DFT results

At the PBEsol level, Heusler TiRu2Al (remark: doubtful) shows an average DOS within approximately ±0.4 eV of the Fermi level of 0.727 states/eV per atom.
According to PBEsol, Al at the Si position (site 1 of 4) in Co2PtNiSi4 in Pm (doped with 25% aluminum) has an average DOS within approximately ±0.4 eV of the Fermi level of 0.428 states/eV per atom.